First-principles data

rev-vdW-DF2 run on reaction Hf(CH3)(Cp)* → Hf(Cp)* + CH3* on Si-terminated HfSi(210) (axes b < c < a) finished: hafnium-carbon distance in the activated complex (bond being broken) = 3.91 angstrom, magnitude of the imaginary vibrational wavenumber at the saddle point, slab kept rigid = 126 cm^-1, total net Bader charge of the adsorbed species in the TS geometry = -0.01 e, ZPE(TS) − ZPE(reactant state) = -0.03 eV